- CuGaTe2 (space group P3m1), As substituting for Te (next to 3 Cu and 1 Ga), 1 in 18: PBEsol substitutional energy 0.41 eV
- Ba4Ge2O (space group P21/m), Al substituting for Ge (site 1 of 2), 1 in 8: r2SCAN+SOC (remark: doubtful: it includes the strain energy of another functional's geometry) substitutional energy 1.21 eV
- MgCN2 (space group I-42d), B substituting for C, 1 in 8: r²SCAN substitutional energy 0.99 eV
- Ag2 Ba1 S3 Se1 Sn1 (space group P1, triclinic), Hg$_{\mathrm{Ag}}$ center (site 2 of 2), substitution level 1/8: PET-OMat-S (machine-learned potential) substitutional energy 0.57 eV